{"compound": "HfTeSCl2", "space_group": "Cm", "method": "LDA", "remark": "doubtful: it includes the strain energy of another functional's geometry", "formation energy [eV/atom]": -1.40}
{"compound": "ordered Li2RhAl0.75Ga0.25", "space_group": "P-43m", "method": "r2SCAN", "density [g/cm³]": 4.870, "mean distance to the nearest neighbour [Å]": 2.550, "lattice constant a [Å]": 5.950, "mean distance from Al to its 8 nearest neighbours [Å]": 2.582}
{"compound": "Rb2ReCl6", "space_group": "Fm-3m", "system": "(111) surface, 17.2 Å film", "method": "HSE06", "remark": "not the ground state", "electron affinity [eV]": 3.55}
{"compound": "AlGa2YN4", "space_group": "Pmm2", "method": "N12", "median energy of the optical transitions [eV]": 6.244}
{"compound": "Ga3Co4V", "system": "thin film exposing the (100) face, roughly 8 Å in thickness, a {110} face of the cubic parent, outermost cobalt substituted with iridium", "method": "PBEsol", "mean distance to the nearest neighbour [Å]": 2.442, "height between the outermost atoms [Å]": 7.289, "distance from a replaced site to the nearest atom of the rest of the film [Å]": 2.466}
{"compound": "CuMo4Nb5", "space_group": "P4/mmm", "system": "(101) surface, film thickness 9.4 Å", "method": "r2SCAN", "mean distance to the nearest neighbour [Å]": 2.638, "distance between the film's outermost nuclei [Å]": 8.478, "shortest distance between two atoms [Å]": 2.515}
{"compound": "Ga2MgTe4", "space_group": "I-4", "system": "substitutional bismuth impurity at the magnesium site (BiMg), 1-in-5 replacement", "method": "PBEsol", "substitution energy [eV]": 2.62}
{"compound": "Au3PdHf2", "space_group": "P4mm", "system": "(110) surface, film thickness 4.9 Å", "method": "r2SCAN", "mean distance to the nearest neighbour [Å]": 2.741, "distance between the film's outermost nuclei [Å]": 2.697, "shortest distance between two atoms [Å]": 2.633}
{"compound": "Hg2U", "space_group": "P6/mmm", "system": "(10-10) surface, film thickness 4.4 Å", "method": "HSE06", "computed band gap [eV]": 0.00}
{"compound": "InAgSe2O8", "space_group": "C2/m", "system": "substitutional nitrogen impurity at the oxygen site (NO) (site 2 of 3), 1-in-32 replacement", "method": "r²SCAN+D3(BJ)", "computed gap between filled and empty levels [eV]": 0.672}
{"compound": "AlFeSi", "space_group": "I4mm", "system": "neutral silicon vacancy (VSi), relative to the pure elements, supercell of 27 atoms", "method": "MACE-MPA-0 (machine-learned potential)", "formation energy [eV]": 0.42}
{"compound": "RbFr4Br5", "space_group": "Immm", "system": "(100) surface, film thickness 5.1 Å", "method": "HSE06", "mean distance to the nearest neighbour [Å]": 3.445, "distance between the film's outermost nuclei [Å]": 2.511, "shortest distance between two atoms [Å]": 3.275}
{"compound": "AlCuCo", "space_group": "P2_1/m", "system": "(100) surface, film thickness 7.7 Å", "method": "LDA", "magnetic moment [μB/atom]": 0.39}
{"compound": "CoVTa", "space_group": "Ima2", "method": "PBEsol", "computed band gap [eV]": 0.00}
{"compound": "ScNaK2F6", "space_group": "I4/m", "system": "(100) surface, film thickness 8.9 Å", "method": "optPBE-vdW", "remark": "doubtful: it includes the strain energy of another functional's geometry", "surface energy [J/m2]": 0.74}
{"compound": "Heusler MnCo2Si", "space_group": "Fm-3m", "method": "PBEsol", "density of states within about 0.4 eV of the Fermi level [states/eV per atom]": 0.383, "largest spin moment on one atom [μB]": 2.934, "observed": "ordered moment = 3.57 μB (Heusler, for Mn)"}